Simulation summary

| compound | symmetry | case | theory | remark | result |
|---|---|---|---|---|---|
| monoclinic O2Zr | - | Cl dopant on an O site adjacent to a Ge dopant on a Zr site, charge state -1, at the O site coordinated by 3 Zr at 2.05–2.16 Å | DFT (r2SCAN) | such values missed their lab check, which had only other elements | initial-state Zr 3d binding-energy shift from the perfect crystal (one atom 3.1 Å from the defect's centre) -0.07 eV; initial-state Zr 3d binding-energy shift from the perfect crystal (one atom 3.2 Å from the defect's centre) -0.30 eV; initial-state Zr 3d binding-energy shift from the perfect crystal (one atom 3.4 Å from the defect's centre) -0.14 eV; initial-state Zr 3d binding-energy shift from the perfect crystal (one atom 4.3 Å from the defect's centre) -0.21 eV |
| HfO4Zr | Pc | La dopant on a Zr site adjacent to a missing O atom, polar orthorhombic phase, alternating Hf/Zr (001) layers, charge state +1, O site coordinated by 2 Zr (2.04–2.16 Å) and 1 Hf (2.13 Å) | DFT (r2SCAN) | such values missed their lab check, which had only other elements | initial-state Zr 3d binding-energy shift from the perfect crystal (one atom 3.0 Å from the defect's centre) 0.13 eV |